bare Cu(111) surface, C atom (bonded to 2 H, N and C; one of 2 alike) of intact adsorbed ethylenediamine, coverage 1.14 per nm² | RPBE ΔSCF on r2SCAN+rVV10 geometries (remark: not checked against measurements; the hole is probably overscreened in this small cell) | core-level C 1s binding-energy shift (relative to C bonded to 2 H, N and C in gaseous ethylenediamine, after adding the adsorbate-free surface's work function): 0.06 eV
layered hexagonal AlN alloyed with Be and Ti (25% and 25% of the cation sublattice, respectively), flat layers imposed, stress-free, one quasi-random Al24Be12Ti12N48 cell | r2SCAN meta-GGA (remark: not checked against measurements) | a-axis lattice constant: 3.247 Å | c-axis lattice parameter: 4.247 Å
hexagonal B2 Nb1 [P6/mmm], lithium diffusion by exchange with a vacancy, on Nb's site, paired with a vacancy of Nb | PBEsol on r2SCAN geometries (remark: the same calculation in r2SCAN missed its lab check) | Q at fixed vacancy concentration: 6.15 eV
one C atom on free-standing graphene with a divacancy rebuilt as three pentagons and three heptagons, where it lands | r2SCAN+rVV10 | frozen-sheet ν̃_harm of the highest guest mode: 1321 cm⁻¹ | 2nd highest harmonic wavenumber of the guest with the sheet frozen: 813 cm⁻¹ | 3rd highest harmonic normal-mode frequency of the guest with all host atoms frozen: 437 cm⁻¹
Al1 N1, germanium replacing aluminum next to germanium replacing aluminum, charge -1, spin 1/2, about Cs symmetry, nucleus: N with 3 Al at 1.81 to 1.93 Å and 1 Ge at 1.88 Å, 1.88 Å from the atom with the most spin | PBEsol on HSE06 geometries (remark: this charge is never the stable one) | ¹⁴N Fermi contact hyperfine constant: 17.8 MHz | ¹⁴N dipolar HFCC A_dip (A∥ = A_iso + 2A_dip): 4.90 MHz | quadrupolar coupling constant CQ for nitrogen-14: -2.03 MHz | local spin population from Voronoi analysis: 0.110 electrons
rhombohedral InGaZnO<sub>4</sub> (R3m) with B substituting for 11.1% of the Zn (1.4×10²¹ dopants per cm³), periodically doped crystal, Ga and Zn segregated by layer, neutral dopants in a C<sub>s</sub> configuration, cell held at the pristine r2SCAN size and shape, no spin-orbit interaction | HSE06 on r2SCAN geometries (remark: this method missed its lab check; another form is close in energy, and other methods may prefer it) | theoretical Δ(EC − EV) on doping for the host-like band edges: -0.160 eV
interstitial O atom in the vicinity of the a-Al₂O₃/a-In₃GaZn₂O₈ interface, 5.0 Å into the amorphous Al2O3 from interface 2, bonded to 2 Al + 1 O at charge 0, bonded to 3 Al at charge -2 | HSE06 hybrid DFT (remark: one site in one model; its depth differs with its charge; this method missed its lab check; includes rebonding) | mass-weighted distortion ΔQ (0/-2): 14.9 amu^½ Å
hexagonal Si2 V1 [P6₂22], unsupported 1.48-nm-thick nanosheet with (0001) faces, made, 7 atomic layers | PBEsol on rescaled r2SCAN geometries | maximum atomic magnetic moment: 1.02 μ_B | lowest signed atom-resolved magnetic moment (positive along the largest moment): -0.01 μ_B | sum of local magnetic moments per 21-atom cell: 2.34 μ_B
amorphous In-Ga-O with In:Ga = 1:5, Ga atom (with a share of the trapped electrons; neighbours O at 1.97, 2.00, 2.08 and 2.10 Å; nearest metal Ga at 2.52 Å; 1.55 Å from the defect) at an O vacancy with one H 2.2 Å away (charge -1; as H on metal; the missing O was bonded to 3 Ga; the metals nearest to the vacant site are Ga at 1.5 Å, Ga at 1.6 Å, Ga at 2.2 Å, In at 3.2 Å and Ga at 3.4 Å) | r2SCAN ΔSCF (remark: not checked against measurements; a learned potential made the glass; metals trap two of the electrons, and in HSE06 such forms are almost never as stable as charge +1; without the cell's charged background, about 0.2 eV higher per unit of positive charge) | Ga 2p binding energy relative to the average for gallium in the defect-free film: -0.22 eV
In-Ga-Zn oxide (amorphous, 1:3:2 metal atomic ratio), Ga atom (bonded to 4 O; to 5 O without the defect; 1.99 Å from the defect) at an O vacancy (charge +2; the missing O was bonded to 1 In, 1 Ga and 2 Zn; nearest metals Ga at 2.0 Å, Zn at 2.1 Å, Zn at 2.5 Å, In at 2.7 Å and Ga at 3.5 Å) | r2SCAN meta-GGA (remark: not checked against measurements; a learned potential made the glass; includes a lasting rearrangement of the glass; without the cell's charged background, about 0.2 eV higher per unit of positive charge; with the core hole its sign may differ) | initial-state Ga 1s core-level binding energy shift relative to the Ga average in the defect-free film: 0.23 eV | initial-state chemical shift of the Ga 1s XPS binding energy from the same atom's defect-free value: 0.81 eV
a-SiO₂ surface at a coverage of 4.1 F nm⁻², etch step (*O)2SiF2 + ClF3(g) → (*O)SiF3 + *OClF2 (ClF3 breaking the Si-O back bond; once the site has reacted with 1 HF), at the Si that starts bonded to F at 1.56, F at 1.57, O at 1.60 and O at 1.60 Å, whose 1.60 Å bond breaks, 1.45 nm² cell | rev-vdW-DF2//r2SCAN+rVV10 (remark: not checked against measurements; one patch of a glass that a learned potential made; one site of one small amorphous model; the surface is metastable, as it has a lower form) | ΔE_ads prior to reaction (< 0 when bound): -0.37 eV | ΔE (separated reactants → product): -0.33 eV | energy of reaction from isolated reactants to product at the most favorable site sampled: -0.94 eV
CuCl adsorbate on Al/Cu-terminated η2-CuAl(001) slab (axes b < c < a) | r2SCAN+rVV10//rev-vdW-DF2 (remark: the same calculation in rev-vdW-DF2 missed its lab check) | chemisorption or physisorption energy (negative if bound): -3.88 eV | energy of formation from Cu(s), HCl(g) and H₂(g): -1.41 eV
In-Ga-Zn oxide (amorphous, 1:2:1 metal atomic ratio), O atom (of a hydroxyl; neighbours Ga at 1.89 Å (which has 4 O), Ga at 1.97 Å (5 O); H at 0.984 Å; 0.98 Å from the defect) at interstitial H (charge +1; as a hydroxyl; nearest metals Ga at 2.3 Å, Ga at 2.4 Å, In at 2.8 Å, Ga at 2.9 Å and In at 3.0 Å), 1 eV broadening, energy scale calibrated to ZnO's measured peak | r2SCAN with a full core hole (remark: such values missed their lab check; a learned potential made the glass; includes a lasting rearrangement of the glass) | oxygen K-edge XAS onset (0.25 Mb cross-section threshold): 534.19 eV | E_centroid (O K-edge XAS, 528–548 eV): 539.30 eV | X-ray absorption peak energy Ep (O K edge, 1st of 2 peaks): 537.3 eV | O K-edge absorption peak energy (2nd of 2 peaks): 542.2 eV
clean (101̄0) surface of GaN, O atom (bonded to 3 Ga of the surface) of reacted W(CO)6 (split into C6O5W (on Ga and N) and O (on Ga)), coverage 1.01 per nm² | HSE06 ΔSCF on r2SCAN+rVV10 geometries (remark: its lab check passed, but had no case like this; other products may be lower) | binding energy Eb of the oxygen 1s level with respect to the vacuum level of the surface without adsorbates (calibrated to one measured line): 535.78 eV
4H-SiC [P6₃mc], nitrogen replacing carbon next to a carbon monovacancy, on the hexagonal site of C and the quasi-cubic site of C, net spin 0 μB at charge +3 and 1 μB at charge +2, in a metastable form at charge +2 | r2SCAN meta-GGA (remark: the pair isn't bound at some charges; such values missed their lab check) | reorganization energy in charge state +3, from the optimized geometry of charge state +2: 0.57 eV | Huang–Rhys factor S for relaxation in charge state +3 from the geometry of charge state +2: 13 | effective vibrational energy ħΩ of the charge +3 state along the +3/+2 configuration coordinate: 40 meV | reorganization energy in charge state +2, from the optimized geometry of charge state +3: 0.53 eV | Huang–Rhys factor S for relaxation in charge state +2 from the geometry of charge state +3: 12 | effective vibrational energy ħΩ of the charge +2 state along the +3/+2 configuration coordinate: 39 meV
Hf1 O4 Zr1 [P2₁], palladium replacing hafnium, an ordered alloy | r2SCAN with HSE06 band edges (remark: such peaks were too low in GaN) | free-to-bound emission peak (radiative hole capture, initial q = -2): 1.73 eV
RhCl3 adsorbed on Rh(111) precovered with 6.0 Cl per nm², 1.01 nm² cell | optB88-vdW//rev-vdW-DF2 (remark: the same calculation in rev-vdW-DF2 missed its lab check on clean surfaces; an adsorbed state may be short-lived) | chemisorption or physisorption energy (negative if bound): -2.92 eV
orthorhombic Co2 Si1 [Pnma], random vacancies on the Si sublattice, 6.2 per 100 lattice sites, or 19% of the Si sites, begun with parallel moments | DFT (PBEsol) (remark: any ferromagnetism of this host is weak, and may not be real; not fully relaxed) | DOS at EF: 1.0 states/(eV atom)
In-Ga-Zn oxide (amorphous, 4:1:1 metal atomic ratio), In atom (bonded to 6 O; 3.54 Å from the defect) at interstitial H (charge -1; as H on metal; nearest metals Ga at 1.6 Å, In at 2.0 Å, In at 3.1 Å, In at 3.3 Å and In at 3.4 Å) | r2SCAN meta-GGA (remark: such values missed their lab check, which had only other elements; a learned potential made the glass; usually not the lowest form at this charge; includes a lasting rearrangement of the glass) | ¹¹⁵In quadrupolar coupling constant C_Q: 107 MHz | electric-field-gradient (EFG) asymmetry η: 0.56
gaseous IrS3, name: iridium trisulfide | CCSD(T)//ωB97X-D3(BJ) (remark: not checked against measurements; this method's vertical and adiabatic electronic energies are in an impossible order, so at least one is poor) | ionisation energy (vertical): 8.38 eV
HCl-covered hexagonal La₂O₃(0001) (3.3 HCl per nm², starting from the bare surface), 1.20 nm² cell | r2SCAN+rVV10 (remark: a rebuilt layer, which a real surface needn't reach; from a provisional projection) | mean ICOHP per H-O bond, added H with 1 O neighbors: -9.38 eV | average H–O ICOBI of added H atoms coordinated to 1 O: 0.82
zinc-blende CdTe [F-43m], Cu on Cd's site, charge -1, atom: Cd with 4 Te at 2.82 to 2.86 Å, 4.5 Å from the defect | r2SCAN meta-GGA | Cd Bader charge q (ground state): 0.60 e | Cd Bader charge variation ΔQ with respect to the perfect lattice: -0.01 e
the reaction Ir(acac)(CO)2* + O* → Ir(acac)(CO)* + CO2* on Ir(211) precovered with 7.7 O per nm², 1.82 nm² cell, acac: acetylacetonate | rev-vdW-DF2 (remark: this method missed its lab check on clean surfaces' barriers; an adsorbed state may be short-lived; it may split as it lands; the path may rise further; only an estimate, as no saddle converged) | transition-state energy relative to the separately adsorbed reactants: 0.89 eV
amorphous In-Ga-Zn oxide (In:Ga:Zn = 2:3:1), In atom (bonded to 6 O at 2.11 to 2.40 Å), defect-free, quenched sample 6 | r2SCAN meta-GGA (remark: such values missed their lab check, which had only other elements; a learned potential made the glass) | ¹¹⁵In quadrupolar coupling constant C_Q: 62 MHz | electric-field-gradient (EFG) asymmetry η: 0.77
LiNbO3-type LiTaO₃, palladium at an interstitial site | DD-RSH-CAM (remark: a lower state may be missing; less sure for a partly filled d or f shell; the guest may have taken a host atom's site; this method missed its lab check) | charge-state transition level (4+/2+) referenced to the VBM: 2.69 eV | charge-state transition level (4+/2+) under the CBM: 3.85 eV | charge-state transition level (2+/+) referenced to the VBM: 4.20 eV | charge-state transition level (2+/+) under the CBM: 2.34 eV | charge-state transition level (+/0) referenced to the VBM: 4.91 eV | charge-state transition level (+/0) under the CBM: 1.63 eV
In-Ga-Zn oxide (amorphous, 1:3:6 metal atomic ratio), Zn atom (bonded to 4 O; 3.88 Å from the defect) at interstitial H (charge -1; as a hydroxyl; nearest metals Ga at 2.3 Å, Zn at 2.3 Å, Zn at 2.6 Å, Zn at 2.7 Å and Zn at 2.8 Å) | r2SCAN meta-GGA (remark: such values missed their lab check; a learned potential made the glass; metals trap two of the electrons, and in HSE06 such forms are almost never as stable as charge +1; the sign means little, as η is near 1) | electric quadrupole interaction constant C_Q(⁶⁷Zn): 20.7 MHz | electric-field-gradient (EFG) asymmetry η: 0.97
Zn-substituted polar orthorhombic ZrO₂ with Zn on 3.12% of cation sites and 1.56% of the O sites vacant to compensate it, (001) film at 0% biaxial strain, one quasi-random Zr31ZnO63 cell, uniform polarization reversal through the tetragonal structure | r2SCAN+rVV10 | volume per cation at the transition state: 33.93 Å3 | theoretical bandgap energy (at the transition state): 4.23 eV
hexagonal Pd2 Si1 [P6̄2m], tantalum replacing palladium, the lowest of the inequivalent sites | r2SCAN meta-GGA (remark: not checked against measurements) | defect formation energy of dissolved Ta, chemical potentials fixed by bulk Ta and bulk Pd: 1.15 eV
hexagonal N6 Ta5 [P6₃/mcm], fluorine at an interstitial site, most stable site, F next to 6 N and 2 Ta | r2SCAN meta-GGA (remark: the real crystal is probably full of vacancies, unlike this ideal one; rough, from a coarse k-mesh) | relaxation volume: 6.8 Å3
alpha-Al₂O₃ [R3̄c], palladium at an interstitial site, in the lowest form on its migration path | DFT (PBEsol) (remark: not checked against measurements) | relaxation volume for q = +2, EF at the VBM: 17.6 Å3 | Ω_rel for q = +2 with EF at the conduction-band minimum: 34.0 Å3
bare Al(111) surface, surface Al atom (bonded to 8 Al, and to C of the adsorbate; 0.1 Å below the adsorbate-free surface's top heavy atom; one of 3 alike) beside reacted hexafluorobutadiene (split into 2 × F (on Al) and C4F4 (on Al)), coverage 0.91 per nm² | PBEsol ΔSCF on r2SCAN+rVV10 geometries (remark: its lab check passed, but had no case like this; other products may be lower) | BE(Al 2p3/2) relative to the Fermi edge with single-line experimental calibration: 72.63 eV | Al 2p3/2 binding energy shift relative to the substrate peak: -0.01 eV
the aqueous cleavage of the Zr-O bond of ZrF3-OZr(OH)3 (a cluster model of ZrO2) by H2O2 (keeping its O-O bond), 3 further explicit waters, etchant at 1 mol/L, a path on which the metal first binds the new group | PBE0-D3(BJ)/SMD//B3LYP-D4 (remark: this method missed its lab check; includes the metal's uptake of water; the metal may hold too few waters; forms with a further bridge, which can be much lower, were left out) | G(reactant complex) − G(separated reactants) at 25 °C: -68.1 kJ mol⁻¹ | ΔG_TS1 relative to the sum of the isolated reactants (Zr–O bond making, T = 25 °C): -40.0 kJ mol⁻¹ | Gibbs free energy at 25 °C of intermediate Int1 (after the metal binds a new ligand other than water, before bond cleavage) referenced to the infinitely separated reactants: -71.1 kJ mol⁻¹ | free energy of the hydrogen-transfer transition state TS2 with respect to the isolated reactants at 25 °C: -72.0 kJ mol⁻¹ | ΔG of the second intermediate vs. separated reactants (bond intact, new ligand other than H2O on the metal, 25 °C): -92.6 kJ mol⁻¹